First-principles data

Formula, Space group, Case, Theory, Remark, Result
Al2 Sc1, Fd3̄m, with the lattice vectors of TmAl₂, PBEsol, -, mean distance to the nearest neighbour 2.909 Å; mean distance from the Sc site to its 16 nearest neighbours 3.262 Å
O7 Ta1 Y3, Cmcm, "ε_biax = -3% in the (010) plane, all other strains zero", r2SCAN, -, mean distance to the nearest neighbour 2.064 Å; shortest distance from Ta to its first shell of neighbours 1.956 Å; longest distance from Ta to its first shell of neighbours 1.959 Å
A-type terbium(III) oxide, -, "ε_biax = +2% in the (0001) plane, all other strains zero", PBEsol, "doubtful: the cells may be in different spin or electronic states, so their differences needn't come from the stated change", mean distance to the nearest neighbour 2.312 Å; longest distance from Tb to its first shell of neighbours 2.595 Å
YbMnSb2, P4/nmm, spins up-up-down-down, PBEsol, -, mean distance to the nearest neighbour 2.859 Å
Au1 Pd1 Sn6, R3̄, with the lattice vectors of NiAuSn₆, r2SCAN, -, mean distance to the nearest neighbour 2.653 Å; mean distance from the Pd site to its 6 nearest neighbours 2.639 Å
PbTi3O7, P21/m, "+3% uniaxial strain along [010], other dimensions held", r2SCAN, -, mean distance to the nearest neighbour 1.930 Å; shortest distance from Ti to its first shell of neighbours 1.774 Å; longest distance from Ti to its first shell of neighbours 2.297 Å
Nb3 Ta4 W1, P4/mmm, "+1.6% strain along [100], no Poisson relaxation", r2SCAN, -, mean distance to the nearest neighbour 2.846 Å; shortest distance from W to its first shell of neighbours 2.819 Å; longest distance from W to its first shell of neighbours 2.819 Å
B6 Ga2 N5 P3, P3m1, with the lattice vectors of Al₂B₆N₅P₃, r2SCAN, -, mean distance to the nearest neighbour 1.706 Å; mean distance from the Ga site to its first shell of neighbours 1.874 Å
Mo3 Nb1 Se6 Te2, P3m1, "ε_biax = +1.6% in the (0001) plane, all other strains zero", r²SCAN+D3(BJ), -, mean distance to the nearest neighbour 2.592 Å; shortest distance from Mo to its first shell of neighbours 2.547 Å; longest distance from Mo to its first shell of neighbours 2.716 Å
Ga3 Hf2, Cmcm, -, r2SCAN, doubtful: two programs disagree under PBEsol, mean distance to the nearest neighbour 2.551 Å; lattice constant a 3.650 Å; lattice constant b 24.51 Å; lattice constant c 3.949 Å; mean distance from the Ga site to its first shell of neighbours 2.377 Å
Pb3ZnSe2Te2, Pmm2, -, r2SCAN, -, mean distance to the nearest neighbour 2.780 Å; lattice constant a 4.370 Å; lattice constant b 11.99 Å; lattice constant c 4.759 Å; mean distance from the Pb site to its 4 nearest neighbours 3.095 Å
ordered Cd₀.₅Hg₀.₅Se, P4/mmm, with the lattice vectors of CdHgS₂, r2SCAN, -, mean distance to the nearest neighbour 2.748 Å; mean distance from the Se site to its 6 nearest neighbours 2.749 Å
Mo2 S8 Ti1, P3̄m1, with the lattice vectors of ZrMo₂S₈, r²SCAN+D3(BJ), -, mean distance to the nearest neighbour 2.202 Å; mean distance from the Ti site to its 6 nearest neighbours 2.435 Å
Br3 K1 Yb1, Pm3̄m, "ε_biax = +1.5% in the (111) plane, all other strains zero", HSE06, -, mean distance to the nearest neighbour 3.081 Å; shortest distance from Yb to its first shell of neighbours 2.849 Å; longest distance from Yb to its first shell of neighbours 2.849 Å
As2 Cs1 Mg3 P1 Zn1, Pmm2, "ε_biax = -1.5% in the (010) plane, all other strains zero", r2SCAN, -, mean distance to the nearest neighbour 2.710 Å; shortest distance from Zn to its first shell of neighbours 2.470 Å; longest distance from Zn to its first shell of neighbours 3.165 Å
S4 Sn1 Zr1, Imm2, with the lattice vectors of ZrSnSe₄, r²SCAN+rVV10, -, mean distance to the nearest neighbour 2.422 Å; mean distance from the S site to its first shell of neighbours 2.612 Å
Ag3 C1, P6₃22, with the lattice vectors of Pd₃C, r2SCAN, -, mean distance to the nearest neighbour 2.104 Å; mean distance from the Ag site to its 2 nearest neighbours 2.104 Å
ordered Hg₀.₂Cd₀.₈S₀.₆Se₀.₄, Imm2, with the lattice vectors of HgZn₄S₃Se₂, r2SCAN, -, mean distance to the nearest neighbour 2.416 Å; mean distance from the Cd site to its 4 nearest neighbours 2.432 Å
Al1 Re8 Ti3, P3m1, "ε_biax = +3% in the (0001) plane, all other strains zero", r2SCAN, -, mean distance to the nearest neighbour 2.703 Å; shortest distance from Al to its first shell of neighbours 3.008 Å; longest distance from Al to its first shell of neighbours 3.229 Å
Co1 Pt1 Sn1, C2/m, with the lattice vectors of PtCoGa, PBEsol, -, mean distance to the nearest neighbour 2.550 Å; mean distance from the Sn site to its 12 nearest neighbours 2.671 Å
Au8 In1, I4/mmm, with the lattice vectors of Pd₈In, r2SCAN, -, mean distance to the nearest neighbour 2.789 Å; mean distance from the Au site to its 12 nearest neighbours 2.794 Å
ordered In₀.₄Ga₀.₂Al₀.₄As, I4̄m2, with the lattice vectors of In₂GaAl₂Sb₅, r2SCAN, -, mean distance to the nearest neighbour 2.721 Å; mean distance from the As site to its 4 nearest neighbours 2.739 Å
CdHg4Se3STe, C2221, "+2% biaxial strain in the (010) plane, other dimensions held", r2SCAN, -, mean distance to the nearest neighbour 2.674 Å; shortest distance from Te to its first shell of neighbours 2.846 Å; longest distance from Te to its first shell of neighbours 2.846 Å
Ca1 Ir1 Sn2, Cmcm, sheared by +1.5% between the [010] and [001] axes, r2SCAN, -, mean distance to the nearest neighbour 2.811 Å; shortest distance from Ir to its first shell of neighbours 2.729 Å; longest distance from Ir to its first shell of neighbours 3.229 Å
Co1 Nb1 Ta1 Ti1, F4̄3m, with the lattice vectors of TiTaMoCo, r2SCAN, -, mean distance to the nearest neighbour 2.678 Å; mean distance from the Nb site to its 8 nearest neighbours 2.678 Å
N6 S2 Te1 Ti6, P3̄1m, with the lattice vectors of Zr₆N₆TeS₂, PBEsol, -, mean distance to the nearest neighbour 2.171 Å; mean distance from the Ti site to its 4 nearest neighbours 2.074 Å
B3 C5 U4, Pmm2, "+3.6% strain along [100], no Poisson relaxation", r2SCAN, -, mean distance to the nearest neighbour 1.808 Å; shortest distance from C to its first shell of neighbours 1.472 Å; longest distance from C to its first shell of neighbours 1.576 Å
In5Sb3S3, Pmm2, on the lattice of In5As3S3, r2SCAN, -, mean distance to the nearest neighbour 2.527 Å; mean distance from the Sb site to its 4 nearest neighbours 2.718 Å
Al3 Co3 Nb1 Ta1, P4mm, "ε_biax = +2% in the (001) plane, all other strains zero", r2SCAN, -, mean distance to the nearest neighbour 2.514 Å; shortest distance from Ta to its first shell of neighbours 2.431 Å; longest distance from Ta to its first shell of neighbours 2.431 Å
N1 Zr3, P6₃22, with the lattice vectors of Zr₃O, r2SCAN, -, mean distance to the nearest neighbour 2.255 Å; mean distance from the N site to its 6 nearest neighbours 2.255 Å
stannite Cu₂CdSiTe₄, I4̄2m, "ε_biax = -4.5% in the (100) plane, all other strains zero", HSE06, -, mean distance to the nearest neighbour 2.523 Å; shortest distance from Cu to its first shell of neighbours 2.508 Å; longest distance from Cu to its first shell of neighbours 2.510 Å
La3 Rh1 Te2, I4/mmm, with the lattice vectors of La₃RhSe₂, r2SCAN, -, mean distance to the nearest neighbour 2.858 Å; mean distance from the Te site to its 6 nearest neighbours 3.143 Å